Calculated properties

- B19 TiPt (Pmma), under biaxial strain of +2% in the (001) plane: DFT (r2SCAN) DOS within ~0.2 eV of EF 0.935 states/eV per atom, Fermi velocity averaged over the Fermi surface 3.397 10⁵ m/s, E(ε) − E(0) 14.66 meV/atom, average in-plane stress (tensile positive) 7.141 GPa
- Ba2Sr2InGa3Al4 (I4mm), +4.5% shear, axes [110] and [001]: r²SCAN+D4 DOS within ~0.4 eV of EF 0.288 states/eV per atom, E(ε) − E(0) 4.473 meV/atom, shearing stress (τ) 1.167 GPa